Relaxed structures from a DFT study of an ordered monolayer of the sulfonic acid C12H26O3S (R-SO3H → RSO3* + ½ H2, R = dodecyl) on bare Ag(111)

They can include metastable forms, forms that only their symmetry keeps from distorting, and reference structures, such as a clean host or a free molecule. Many lattices were held, and may come from another functional. Learned potentials proposed many of the starting structures, and made any amorphous part.

A slab (12 Ag, 12 C, 25 H, 3 O and 1 S atoms), relaxed in rev-vdW-DF2 with the first 6 atoms held:
53
Lattice="-4.3238 2.4964 0 0 -4.9927 0 0 0 42" pbc="T T F"
Ag 0 -3.328 1
Ag -1.441 -0.832 1
Ag -2.882 1.664 1
Ag -2.883 -1.664 3.354
Ag 0 -1.664 3.354
Ag -1.441 0.832 3.354
Ag -1.435 -2.491 5.736
Ag -2.876 -0.012 5.734
Ag -0.008 -0.003 5.738
Ag -2.875 -3.317 8.015
Ag -0.012 -3.349 8.063
Ag -1.419 -0.851 8.128
O -4.153 -0.667 10.348
O -2.925 1.475 10.257
O -1.689 -0.649 10.498
S -2.945 0.081 10.764
H -1.915 -2.928 12.498
C -3.11 0.278 12.534
H -4.112 0.724 12.648
H -3.123 -0.739 12.962
H -1.056 -4.347 13.111
C -2.029 1.17 13.136
C -2.39 -3.414 14.567
H -3.381 -2.917 14.558
H -1.237 -1.586 14.57
C -1.376 -2.474 15.216
H -2.514 0.677 15.199
H -0.386 -2.969 15.267
C -1.796 -2.016 16.613
H -2.79 -1.53 16.551
H -0.652 -0.18 16.61
H -1.938 -2.901 17.264
C -0.81 -1.054 17.272
H -4.144 0.954 17.364
H -2.258 -0.076 18.548
C -1.27 -0.569 18.647
H -0.113 -3.731 18.663
C -0.293 -4.602 19.323
H -1.438 -1.443 19.306
H -3.633 -2.604 19.435
H -1.753 -3.609 20.575
C -0.773 -4.114 20.69
H -3.937 0.21 20.739
H -0.964 0.004 21.343
C -4.12 -0.672 21.385
H -3.138 -1.173 21.491
H -1.252 -2.191 22.647
C -0.277 -2.701 22.759
H -3.413 1.623 22.857
H -0.471 -3.585 23.394
C -3.613 0.723 23.461
H -2.648 0.218 23.628
H -3.992 1.052 24.441

A slab (12 Ag, 12 C, 25 H, 3 O and 1 S atoms), relaxed in rev-vdW-DF2 with the first 6 atoms held:
53
Lattice="-4.3238 2.4964 0 0 -4.9927 0 0 0 42" pbc="T T F"
Ag 0 -3.328 1
Ag -1.441 -0.832 1
Ag -2.882 1.664 1
Ag -2.883 -1.664 3.354
Ag 0 -1.664 3.354
Ag -1.441 0.832 3.354
Ag -1.452 -2.495 5.736
Ag -2.881 0.007 5.736
Ag -4.318 2.486 5.737
Ag -4.311 -0.819 8.016
Ag -1.449 -0.855 8.062
Ag -2.907 1.676 8.128
O -0.14 -3.471 10.258
O -1.383 -0.611 10.349
O -2.598 -3.459 10.493
S -1.338 -4.183 10.763
C -1.09 -4.223 12.533
H -0.147 -2.292 12.487
H -0.201 -4.865 12.65
H -1.963 0.249 12.962
C -0.858 -2.839 13.132
H -1.801 -2.262 13.115
H -3.709 -1.066 14.536
C -0.309 -2.95 14.557
H -3.625 1.46 14.551
H -1.022 -3.507 15.196
C -4.314 0.892 15.206
H -0.913 -0.995 15.275
H -2.765 0.14 16.513
H -2.684 -2.324 16.588
C -3.687 0.75 16.593
H -0.045 -2.321 17.25
C -3.347 -2.909 17.256
H -4.27 -2.305 17.366
H -1.756 -3.675 18.505
C -2.676 -3.068 18.62
H -1.669 -1.151 18.616
C -2.322 -1.741 19.289
H -3.336 1.341 19.291
H -3.242 -1.138 19.417
H -0.712 -2.51 20.512
C -1.636 -1.913 20.644
H -0.63 0.005 20.676
H -2.286 -2.514 21.309
C -1.291 -0.594 21.332
H -2.214 0.007 21.454
H -4.018 1.134 22.569
C -0.625 -0.778 22.696
H -3.965 -1.328 22.782
H -1.281 -1.391 23.34
C -0.311 -4.45 23.395
H -1.231 -3.868 23.571
H -4.148 -2.114 24.369

A slab (12 Ag, 12 C, 25 H, 3 O and 1 S atoms), relaxed in rev-vdW-DF2 with the first 6 atoms held:
53
Lattice="-4.3238 2.4964 0 0 -4.9927 0 0 0 42" pbc="T T F"
Ag 0 -3.328 1
Ag -1.441 -0.832 1
Ag -2.882 1.664 1
Ag -2.883 -1.664 3.354
Ag 0 -1.664 3.354
Ag -1.441 0.832 3.354
Ag -1.44 -2.492 5.736
Ag -2.88 -0.008 5.736
Ag -0.003 -0.007 5.737
Ag -2.901 1.667 8.044
Ag -1.44 -0.863 8.103
Ag -4.302 -0.828 8.053
O -0.188 -3.461 10.332
O -2.654 -3.407 10.305
O -1.466 -0.574 10.444
S -1.439 -4.123 10.764
H -0.53 -2.054 12.47
C -1.492 -3.982 12.565
H -2.536 1.281 12.781
H -1.301 0.003 12.963
C -0.517 -2.947 13.12
H -3.814 -0.856 13.064
C -0.881 -2.573 14.56
H -1.886 -2.107 14.565
H -4.069 1.768 14.582
H -0.973 -3.488 15.178
C -4.21 0.875 15.223
H -3.216 0.388 15.283
H -1.314 -0.68 16.547
H -3.494 -1.838 16.647
C -0.323 -1.173 16.618
C -3.663 -2.718 17.298
H -0.478 -2.062 17.26
H -2.677 -3.215 17.393
H -0.791 -4.243 18.575
C -4.13 -2.247 18.675
H -2.967 -0.421 18.711
H -4.307 1.867 19.325
C -3.151 -1.297 19.363
H -2.17 -1.801 19.474
H -0.289 -2.81 20.62
C -3.633 -0.819 20.733
H -2.468 1.005 20.788
H -3.824 -1.696 21.381
C -2.658 0.125 21.433
H -1.678 -0.379 21.546
H -4.119 1.11 22.685
C -3.147 0.596 22.804
H -1.953 -2.572 22.902
H -3.347 -0.285 23.44
C -2.159 -3.469 23.509
H -1.196 -3.976 23.682
H -2.542 -3.134 24.486

A slab (28 Ag, 24 C, 50 H, 6 O and 2 S atoms), relaxed in rev-vdW-DF2 with the first 14 atoms held:
110
Lattice="-10.089 -2.4964 0 0 -4.9927 0 0 0 42" pbc="T T F"
Ag -7.206 -5.825 1
Ag -4.324 -5.825 1
Ag -8.648 -3.328 1
Ag -5.765 -3.328 1
Ag -2.882 -3.328 1
Ag 0 -3.328 1
Ag -1.441 -0.832 1
Ag -8.648 -6.657 3.354
Ag -7.206 -4.161 3.354
Ag -4.324 -4.161 3.354
Ag -1.441 -4.161 3.354
Ag -5.765 -1.664 3.354
Ag -2.883 -1.664 3.354
Ag 0 -1.664 3.354
Ag -5.795 -5.021 5.714
Ag -2.893 -5.009 5.716
Ag -7.248 -2.495 5.731
Ag -4.343 -2.506 5.693
Ag -1.446 -2.499 5.73
Ag -0.022 -0.011 5.748
Ag -8.665 -4.995 5.762
Ag -4.324 -5.861 8.033
Ag -2.909 -3.355 8.037
Ag -5.787 -3.321 7.958
Ag -7.253 -5.845 8.125
Ag -8.668 -3.347 8.11
Ag -0.047 -3.324 8.074
Ag -1.499 -0.862 8.109
O -5.687 -3.493 10.178
O -4.405 -5.595 10.347
O -0.122 -3.561 10.362
O -8.923 -3.171 10.435
O -6.874 -5.634 10.497
O -1.309 -0.722 10.476
S -5.639 -4.869 10.738
S -0.079 -4.97 10.827
H -4.274 -2.832 12.063
H -8.921 -5.58 12.535
C -5.49 -4.562 12.49
C -0.052 -4.855 12.621
H -3.353 -4.25 12.581
H -6.433 -4.062 12.764
C -4.277 -3.677 12.775
H -1.02 -4.396 12.884
H -8.018 -2.053 12.907
H -5.443 -5.542 12.991
H -0.041 -0.901 12.994
C -8.964 -6.515 13.122
H -3.149 -1.361 13.752
C -4.297 -3.14 14.204
H -7.93 -4.37 14.449
H -2.181 -2.705 14.358
H -5.258 -2.614 14.38
C -3.146 -2.18 14.497
C -9.074 -6.19 14.617
H -10.047 -5.697 14.814
H -6.972 -5.774 14.931
H -4.278 -3.975 14.931
C -7.946 -5.272 15.093
H -9.08 -7.122 15.216
H -2.072 -4.799 15.521
C -3.217 -1.604 15.909
H -4.188 -1.085 16.041
H -1.11 -1.158 16.128
C -2.083 -0.641 16.249
H -6.9 -3.016 16.263
C -8.045 -4.829 16.553
H -3.224 -2.433 16.643
H -9.018 -4.325 16.719
H -5.939 -4.394 16.807
C -6.911 -3.883 16.954
H -8.047 -5.715 17.217
H -1.038 -3.276 17.337
C -2.194 -5.078 17.667
H -3.168 -4.56 17.778
H -0.093 -4.641 17.941
C -1.067 -4.123 18.05
H -5.844 -1.572 18.06
C -6.998 -3.374 18.393
H -2.222 -0.927 18.387
H -7.967 -2.857 18.542
H -4.888 -2.945 18.626
C -5.857 -2.425 18.766
H -7.007 -4.234 19.091
H -0.047 -1.779 19.191
C -1.203 -3.589 19.475
H -2.178 -3.071 19.577
H -9.194 -5.649 19.777
H -4.786 -5.089 19.872
C -0.081 -2.639 19.889
H -1.243 -4.441 20.181
C -5.945 -1.898 20.198
H -6.911 -6.367 20.337
H -3.834 -1.474 20.43
C -4.802 -5.947 20.573
H -5.962 -2.751 20.904
H -9.134 -2.801 21.063
C -0.221 -2.125 21.322
H -1.196 -1.613 21.426
H -8.203 -4.184 21.675
C -9.181 -3.677 21.731
H -3.698 -3.624 21.703
C -4.888 -5.428 22.009
H -0.257 -2.987 22.015
H -5.853 -4.904 22.147
H -2.766 -5.012 22.303
C -3.737 -4.494 22.379
H -4.909 -1.296 22.704
H -9.309 -3.308 22.761
H -3.834 -4.116 23.409

A slab (28 Ag, 24 C, 50 H, 6 O and 2 S atoms), relaxed in rev-vdW-DF2 with the first 14 atoms held:
110
Lattice="-10.089 -2.4964 0 0 -4.9927 0 0 0 42" pbc="T T F"
Ag -7.206 -5.825 1
Ag -4.324 -5.825 1
Ag -8.648 -3.328 1
Ag -5.765 -3.328 1
Ag -2.882 -3.328 1
Ag 0 -3.328 1
Ag -1.441 -0.832 1
Ag -8.648 -6.657 3.354
Ag -7.206 -4.161 3.354
Ag -4.324 -4.161 3.354
Ag -1.441 -4.161 3.354
Ag -5.765 -1.664 3.354
Ag -2.883 -1.664 3.354
Ag 0 -1.664 3.354
Ag -8.656 -5.014 5.72
Ag -2.904 -5.011 5.724
Ag -7.236 -2.496 5.736
Ag -4.354 -2.505 5.715
Ag -1.468 -2.491 5.713
Ag -0.026 -0.024 5.725
Ag -5.796 -5.001 5.751
Ag -0.038 -3.361 8.037
Ag -2.895 -3.307 7.994
Ag -7.268 -5.841 8.144
Ag -4.375 -5.834 8.058
Ag -8.718 -3.352 8.05
Ag -5.78 -3.346 8.054
Ag -1.443 -0.856 8.122
O -6.574 -2.436 10.081
O -8.113 -4.354 10.151
O -2.98 -3.499 10.224
O -4.095 -5.699 10.336
O -1.634 -0.549 10.513
S -2.942 -4.883 10.771
S -7.268 -3.415 10.982
H -8.437 -6.43 11.543
H -9.438 -2.912 11.727
O -6.365 -4.114 11.873
C -8.462 -2.458 11.961
H -1.942 -2.83 12.37
C -3.106 -4.634 12.534
H -4.117 -4.205 12.642
H -3.09 -5.633 12.999
H -1.03 -4.22 12.971
C -2.004 -3.705 13.041
H -6.86 -5.751 13.263
C -8.166 -2.466 13.461
H -6.012 -2.259 13.631
H -8.117 -3.507 13.832
H -9.05 -7.004 13.946
C -6.92 -6.668 13.872
H -1.086 -1.408 14.222
C -2.231 -3.226 14.476
H -3.215 -2.721 14.549
H -0.143 -2.774 14.818
C -1.124 -2.268 14.92
H -5.733 -4.5 15.04
H -2.28 -4.09 15.168
C -6.922 -6.278 15.351
H -4.795 -5.902 15.576
H -7.869 -5.75 15.582
C -5.754 -5.365 15.732
H -6.918 -2.189 15.993
H -0.115 -4.941 16.067
C -1.273 -1.756 16.351
H -2.247 -1.238 16.46
H -9.259 -3.824 16.635
C -0.143 -0.811 16.761
H -4.67 -3.06 16.853
H -1.31 -2.615 17.049
C -5.83 -4.86 17.173
H -6.798 -4.34 17.322
H -3.721 -4.435 17.429
C -4.691 -3.915 17.558
H -9.179 -5.991 17.894
H -5.845 -5.723 17.869
C -0.26 -0.299 18.196
H -1.23 -4.771 18.321
H -8.244 -2.38 18.471
C -9.212 -6.848 18.596
H -3.642 -1.585 18.678
H -0.29 -1.16 18.892
C -4.797 -3.39 18.99
H -5.766 -2.867 19.116
H -2.689 -2.964 19.234
C -3.658 -2.445 19.376
H -8.152 -4.533 19.716
H -4.823 -4.245 19.694
C -9.324 -6.326 20.028
H -0.202 -3.303 20.152
H -7.214 -5.916 20.285
C -8.181 -5.389 20.418
H -2.605 -5.113 20.488
H -9.356 -7.182 20.731
C -3.744 -1.93 20.813
H -1.637 -1.498 21.016
H -4.713 -1.412 20.961
C -2.602 -0.982 21.182
H -7.07 -3.071 21.541
H -3.75 -2.788 21.513
C -8.275 -4.865 21.851
H -9.237 -4.332 21.98
H -6.15 -4.466 22.143
C -7.116 -3.939 22.22
H -8.306 -5.722 22.55
C -2.672 -5.478 22.625
H -3.621 -4.949 22.818
H -1.848 -4.782 22.856
H -7.208 -3.557 23.249
H -2.612 -1.326 23.336

A slab (28 Ag, 24 C, 50 H, 6 O and 2 S atoms), relaxed in rev-vdW-DF2 with the first 14 atoms held:
110
Lattice="-5.7651 -4.9927 0 1.4413 -7.4891 0 0 0 42" pbc="T T F"
Ag -4.324 -10.818 1
Ag -2.882 -8.321 1
Ag 0 -8.321 1
Ag -4.324 -5.825 1
Ag -1.441 -5.825 1
Ag -2.882 -3.328 1
Ag 0 -3.328 1
Ag -4.324 -9.153 3.354
Ag -1.441 -9.153 3.354
Ag -2.883 -6.657 3.354
Ag 0 -6.657 3.354
Ag -4.324 -4.161 3.354
Ag -1.441 -4.161 3.354
Ag 0 -1.664 3.354
Ag -2.909 -9.958 5.69
Ag -4.35 -7.485 5.745
Ag 1.412 -7.497 5.705
Ag -2.918 -4.996 5.729
Ag -0.051 -4.974 5.704
Ag -1.464 -2.475 5.722
Ag -1.464 -7.473 5.753
Ag -4.347 -10.793 7.925
Ag -2.925 -3.314 8.036
Ag -2.899 -8.325 8.091
Ag -0.045 -8.339 8.102
Ag -4.362 -5.789 8.081
Ag -1.512 -5.795 8.107
Ag -0.068 -3.323 8.064
O -4.488 -10.944 10.12
O -3.191 -8.296 10.421
O -4.234 -6.066 10.405
O 0.114 -3.098 10.362
O -0.008 -8.029 10.458
O -1.165 -5.855 10.456
S 0.089 -6.582 10.747
S -4.372 -7.488 10.8
H -3.473 -10.339 12.251
H -4.726 -4.588 12.311
C 0.433 -6.408 12.508
C -4.443 -7.505 12.598
C -3.836 -11.24 12.773
H -0.145 -5.529 12.836
H -4.768 -8.522 12.867
H -2.351 -7.872 12.863
H -5.251 -6.802 12.861
H -2.778 -6.159 12.856
H 0.009 -7.303 12.987
C -3.102 -7.148 13.227
H -1.768 -9.904 14.012
H -2.865 -4.143 14.024
C -3.518 -11.146 14.264
C -3.48 -3.364 14.514
H -4.134 -10.353 14.734
C -3.129 -7.157 14.761
H -5.247 -4.597 14.776
H -1.039 -7.648 14.941
H -1.372 -5.916 14.935
H -3.496 -8.136 15.125
H -3.847 -6.401 15.133
C -1.737 -6.883 15.333
H -1.018 -3.756 15.769
H -1.369 -2.024 15.782
C -3.121 -3.283 15.996
C -1.645 -2.985 16.26
H -2.302 -9.995 16.483
H -3.395 -4.236 16.492
H 0.492 -7.338 16.828
H 0.146 -5.609 16.847
C -1.614 -6.861 16.857
H -1.947 -7.83 17.277
C -0.171 -6.577 17.284
H -2.291 -6.095 17.282
H -4.966 -8.383 17.585
H -5.326 -6.652 17.614
C -1.314 -2.93 17.751
C 0.152 -2.63 18.066
H -1.596 -3.894 18.219
H -1.954 -2.166 18.236
H -5.017 -4.509 18.634
H -3.934 -10.27 18.663
C 0.082 -6.544 18.791
C -4.218 -11.238 19.122
H -0.211 -7.513 19.239
H -0.569 -5.783 19.264
H -3.225 -8.045 19.479
H -3.59 -6.318 19.514
C 0.424 -2.599 19.57
C -3.891 -7.293 19.946
H 0.127 -3.57 20.011
H -0.237 -1.844 20.041
H -2.154 -9.928 20.431
H -3.233 -4.165 20.397
C -3.897 -11.198 20.617
C -3.865 -3.406 20.9
H -4.17 -12.167 21.08
H -4.533 -10.438 21.112
H -1.521 -7.723 21.411
H -1.894 -5.988 21.45
C -3.656 -7.275 21.457
C -2.207 -6.972 21.837
H -3.957 -8.25 21.881
H -4.327 -6.527 21.919
H -1.386 -3.824 22.182
H -1.747 -2.085 22.214
C -3.511 -3.361 22.388
C -2.034 -3.059 22.643
H -2.696 -10.088 22.888
H -2.063 -6.965 22.93
H -3.778 -4.328 22.855
H -1.805 -3.032 23.719

A slab (16 Ag, 12 C, 25 H, 3 O and 1 S atoms), relaxed in rev-vdW-DF2 with the first 8 atoms held:
57
Lattice="-5.7651 0 0 0 -4.9927 0 0 0 42" pbc="T T F"
Ag -2.882 -3.328 1
Ag 0 -3.328 1
Ag -4.324 -0.832 1
Ag -1.441 -0.832 1
Ag -4.324 -4.161 3.354
Ag -1.441 -4.161 3.354
Ag -2.883 -1.664 3.354
Ag 0 -1.664 3.354
Ag -2.886 -4.987 5.716
Ag -0.003 -4.974 5.723
Ag -4.34 -2.489 5.725
Ag -1.434 -2.471 5.734
Ag -2.883 -3.314 8.03
Ag -4.29 -0.822 8.035
Ag -5.748 -3.295 8.08
Ag -1.453 -0.842 8.075
O -0.792 -4.52 9.997
O -4.655 -1.079 10.266
S -5.676 -0.261 10.996
H -4.241 -3.412 11.056
C -4.772 -3.972 11.846
O -0.691 -1.04 11.937
H -5.535 -3.297 12.269
H -3.145 -0.286 12.437
H -2.408 -2.886 12.635
C -3.805 -4.52 12.892
C -2.954 -3.38 13.462
H -4.374 -0.022 13.699
H -3.615 -2.605 13.895
H -1.3 -4.626 14.087
H -0.586 -2.195 14.226
C -1.953 -3.845 14.521
C -1.101 -2.697 15.067
H -2.497 -4.331 15.355
H -1.765 -1.928 15.507
H -5.168 -3.899 15.677
H -4.477 -1.478 15.793
C -0.071 -3.129 16.111
C -4.999 -1.965 16.641
H -0.59 -3.623 16.957
H -5.672 -1.193 17.061
H -3.291 -3.136 17.273
H -2.626 -0.709 17.365
C -3.969 -2.37 17.696
C -3.144 -1.193 18.217
H -4.487 -2.861 18.544
H -3.821 -0.423 18.634
H -0.768 -4.924 18.925
H -1.433 -2.355 18.852
C -2.11 -1.587 19.272
C -1.281 -0.408 19.782
H -2.624 -2.069 20.127
H -1.957 -4.63 20.195
H -5.316 -1.565 20.439
C -0.248 -0.808 20.836
H -5.416 -4.936 21.168
H -0.738 -1.241 21.724

A slab (16 Ag, 12 C, 25 H, 3 O and 1 S atoms), relaxed in rev-vdW-DF2 with the first 8 atoms held:
57
Lattice="2.8826 4.9927 0 -2.8826 4.9927 0 0 0 42" pbc="T T F"
Ag 0 1.664 1
Ag -1.441 4.161 1
Ag 1.441 4.161 1
Ag 0 6.657 1
Ag 0 3.329 3.354
Ag -1.441 5.825 3.354
Ag 1.441 5.825 3.354
Ag 0 8.321 3.354
Ag -1.438 2.494 5.702
Ag -0.006 5 5.689
Ag 2.873 5 5.684
Ag -1.439 7.49 5.708
Ag 0.008 1.691 8.028
Ag 1.424 4.144 8.018
Ag -1.474 4.165 8.012
Ag -0.006 6.685 8.049
O 0.639 5.354 9.953
O 0.147 0.924 10.21
S 1.754 5.636 10.947
H -1.61 2.943 10.952
C 1.277 7.168 11.746
O 1.885 4.578 11.926
H 0.235 7.022 12.078
H 0.373 2.583 12.525
H -0.967 4.68 12.625
C -0.669 2.559 12.89
C -1.043 3.939 13.443
H -0.727 1.793 13.684
H -2.106 3.942 13.747
H 0.893 4.361 14.31
H -0.444 6.504 14.267
C -0.17 4.383 14.615
C -0.533 5.787 15.107
H -1.603 5.808 15.401
H -0.271 3.662 15.451
H 0.04 8.393 15.925
H 1.391 6.262 15.981
C 0.322 6.274 16.277
C -0.055 7.674 16.762
H -1.127 7.686 17.045
H 0.236 5.557 17.117
H -2.408 5.277 17.604
H -1.025 3.164 17.655
C 0.787 8.156 17.944
C -2.484 4.556 18.442
H 2.213 4.554 18.74
H 0.703 7.43 18.775
H 0.991 2.167 19.207
H -0.565 5.025 19.331
C -1.636 5.053 19.614
C -2.002 6.469 20.063
H -0.192 1.504 20.335
H -1.743 4.356 20.468
H -0.087 6.956 20.99
C -1.162 6.967 21.238
H 1.453 3.006 21.519
H -1.302 6.329 22.126

A slab (16 Ag, 12 C, 25 H, 3 O and 1 S atoms), relaxed in rev-vdW-DF2 with the first 8 atoms held:
57
Lattice="-5.7651 0 0 0 -4.9927 0 0 0 42" pbc="T T F"
Ag -2.882 -3.328 1
Ag 0 -3.328 1
Ag -4.324 -0.832 1
Ag -1.441 -0.832 1
Ag -4.324 -4.161 3.354
Ag -1.441 -4.161 3.354
Ag -2.883 -1.664 3.354
Ag 0 -1.664 3.354
Ag -5.762 -4.958 5.723
Ag -2.887 -4.973 5.707
Ag -4.329 -2.485 5.734
Ag -1.435 -2.485 5.739
Ag -2.86 -3.294 8.045
Ag -4.333 -0.825 7.999
Ag -1.441 -0.802 8.032
Ag -0.021 -3.296 8.148
O -4.293 -0.617 10.242
O -2.995 -3.507 10.334
O -5.454 -3.479 10.644
S -4.201 -4.237 10.806
H -2.705 -1.261 12.006
H -1.754 -4.82 12.417
C -3.895 -4.538 12.545
C -2.644 -0.413 12.711
H -4.802 -0.055 12.912
H -3.815 -3.553 13.035
H -1.397 -2.721 13.53
H -0.369 -1.375 14.006
C -2.492 -0.952 14.133
C -1.303 -1.906 14.273
H -3.418 -1.489 14.42
H -2.391 -0.12 14.856
H -0.078 -4.27 15.104
H -4.814 -2.917 15.59
C -1.171 -2.491 15.678
C -5.755 -3.448 15.84
H -2.108 -3.024 15.939
H -1.081 -1.669 16.415
H -4.535 -0.816 16.691
H -3.522 -4.451 17.189
C -5.645 -4.034 17.247
C -4.463 -4.986 17.427
H -0.82 -4.569 17.49
H -5.571 -3.211 17.983
H -3.237 -2.344 18.299
H -2.241 -0.974 18.797
C -4.369 -0.577 18.837
C -3.179 -1.516 19.032
H -5.306 -1.12 19.068
H -4.31 -4.744 19.572
H -1.907 -3.853 19.908
C -3.085 -2.095 20.445
H -0.937 -2.476 20.475
C -1.883 -3.021 20.631
H -4.019 -2.642 20.675
H -3.032 -1.265 21.174
H -1.855 -3.455 21.643
